the oxidation of the Ge–Si bond in the SiGe cluster model GeH(OH)2-SiH3 by H2O2 in aqueous solution (3 more waters included explicitly, 1 mol dm⁻³ etchant, oxidation proceeds stepwise) was studied in ωB97M-V/C-PCM//B3LYP-D4 (remark: this method missed its lab check; in ωB97M-V/SMD it lies below a neighboring minimum, so is no barrier from that side), where its Gibbs energy of the second transition state relative to the separated reactants (Ge-Si breaks, 25 °C) equals 70.6 kJ/mol.

Within r2SCAN-D4/SMD//B3LYP-D4, Si-N bond breaking in silicon nitride (modeled by the cluster Si(NH2)(OH)2-NH2) by an aqueous F⁻/NH4⁺ etchant (1 M pre-complexed etchant, +3 explicit H2O, associative route) (remark: this method missed its lab check; in ωB97M-V/SMD it lies below a neighboring minimum, so is no barrier from that side) is found to have a Gibbs energy of the second transition state relative to the separated reactants (H transfer, 25 °C) of 16.5 kJ/mol.

the aqueous reaction of water with the SiO2 model cluster Si(OH)3-OSi(OH)2F that breaks the Si–O bond (neat H₂O, associative path, 3 added explicit H₂O) was studied in PBE0-D3(BJ)/SMD//B3LYP-D4 (remark: this method missed its lab check; in ωB97M-V/SMD it lies below a neighboring minimum, so is no barrier from that side), where its Gibbs energy of the second transition state relative to the separated reactants (H transfer, 25 °C) equals 66.5 kJ/mol and its Gibbs energy of the third transition state relative to the separated reactants (Si-O breaks and H transfer, 25 °C) equals 67.6 kJ/mol.

Within LC-ωPBE-D3(BJ)/SMD//B3LYP-D4, the oxidation of the Si–Ge bond in SiH(OH)2-GeH3 (a cluster model of SiGe) by aqueous H2O2 in the presence of F⁻ (multi-step oxidation pathway, 3 extra explicit waters, 1 mol L⁻¹ pre-associated etchant) (remark: this method missed its lab check; in ωB97M-V/SMD it lies below a neighboring minimum, so is no barrier from that side) is found to have a Gibbs energy of the second transition state relative to the separated reactants (Si-Ge breaks, 25 °C) of 39.7 kJ/mol.